First-principles data

zincblende gallium(III) arsenide, Cᵢ, neutral defect with 2 unpaired electrons, concentration 1 × 10²⁰ cm⁻³ by HSE06 (partly with r2SCAN force constants) + T-matrix and Boltzmann transport (remark: the same calculation in r2SCAN missed its lab check; leaves out scattering by the defect's spin or reorientation; from a small supercell, whose images affect the defect strongly; rough, as an atom is too loosely held to be harmonic) → kL (T = 300 K, boundary scattering length 20 nm) 5.86 W m-1 K-1, kL (T = 300 K, boundary scattering length 100 nm) 11.5 W m-1 K-1, kL (T = 300 K, boundary scattering length 1000 nm) 19.5 W m-1 K-1